Computed values

formula, symmetry, system, functional, result
lithium titanium pyrophosphate, P2_1, "neutral O vacancy defect (v_O) (site 6 of 7), 44 atoms per supercell, pure elements as reference", MACE-MPA-0 (machine-learned potential), formation energy E_f 4.01 eV
(001) lithia surface, P4_2/mnm, d_slab = 18.4 Å, PBEsol, ionization potential (IP) 4.90 eV
Y4RuIr2, R-3m, "neutral H interstitial (H_i), 28 atoms per supercell, pure elements as reference", r2SCAN, formation energy E_f -0.72 eV
Al2GeTe, I-42d, -, r2SCAN, hole eff. mass (directional harmonic avg.) 0.233 m_0
La2Zn2Al3, P2_1/m, "neutral Zn vacancy defect (v_Zn), periodic cell with 28 atoms", r2SCAN, electronic density of states near the Fermi level (within about 0.4 eV) 0.632 states/eV per atom
(100) Rh2InSn surface, I4/mmm, d_slab = 4.4 Å, HSE06, theoretical VBM–CBM gap 0.00 eV
In4Pb3GeTe4, Pm, -, r²SCAN+D3(BJ), mean nearest-neighbour (NN) distance of germanium for a coordination number of 4 2.681 Å; mean nearest-neighbour (NN) distance of lead for a coordination number of 4 2.829 Å
Cd2SnO4, C2/m, "(010) surface, 8.2 Å film", HSE06, electron affinity 4.36 eV
Zr6ON, P312, -, MACE-MPA-0 (machine-learned potential), aggregate shear-wave velocity V_S 2.855 km/s; Debye temperature derived from elastic moduli 361.9 K
(11-20) ThCu2P2 surface, P-3m1, d_slab = 5.9 Å, HSE06, theoretical lowest direct band-gap energy E_dir 0.805 eV
(10-10) Ca2Pd surface, P-62m, d_slab = 20.5 Å, r²SCAN+SOC, electronic density of states near the Fermi level (within about 0.2 eV) 0.475 states/eV per atom
VCr2Mn3, P4/mmm, "substitutional W on the Cr site (W_Cr), 1/8 substitution", r2SCAN, electronic density of states near the Fermi level (within about 0.4 eV) 1.169 states/eV per atom
AlNbO4, P2/c, -, PBEsol, electron band mass 1.34 m_0
(110) TiNb2CN2 surface, I4/mmm, d_slab = 4.3 Å, rev-vdW-DF2, theoretical VBM–CBM gap 0.00 eV
RbAuC2, P4/mmm, "Na substituting for Rb, 1 in 8", mTASK, theoretical maximum gap around the Fermi energy 3.147 eV; theoretical energy gap between occupied and unoccupied states 3.147 eV
MgZr3Pt2PdAl2, Cm, "neutral Al vacancy defect (v_Al), periodic cell with 27 atoms", r2SCAN, mean radial shift ⟨Δr⟩ of the defect's first neighbours (negative if inward) -0.048 Å; largest host-atom relaxation distance 0.312 Å